Within HSE06-D3(BJ)//r²SCAN+rVV10, the etch step (*Si)3SiH + Br2(g) → (*Si)3SiBr + HBr(g) (Br2 replacing H) on Si(111):H with one H per top Si (periodic surface cell, 1.15 nm² in area) (remark: r2SCAN+rVV10 missed its lab check on barriers; a lower path may exist; other bonds change too; the products lie above the transition state; the saddle covers only part of the step) is found to have an activation energy E<sub>a</sub>, referenced to the adsorbed state of 0.86 eV and a transition-state energy vs. reactants at infinite separation of 0.49 eV.

Within rev-vdW-DF2//r²SCAN+rVV10, the etch step (*O)3Si(OH) + HCl(g) → (*O)2SiCl(OH) + *OH (HCl breaking the Si-O back bond) on amorphous SiO2 with 1.4 free OH per nm² (at the Si that starts bonded to O at 1.62, O at 1.64, O at 1.64 and O at 1.66 Å, whose 1.66 Å bond breaks, 1.45 nm² cell) (remark: r2SCAN+rVV10 missed its lab check on barriers; one patch of a glass that a learned potential made; one site of one small amorphous model; other bonds change too; the surface is metastable, as it has a lower form) is found to have a forward barrier from the adsorbed state of 1.15 eV, a relative TS energy (separated reactants = 0) of 0.69 eV, an E<sub>a</sub> (reverse) of 2.02 eV and an overall E<sub>a</sub> (max. rise from any state to a later state) of 1.15 eV.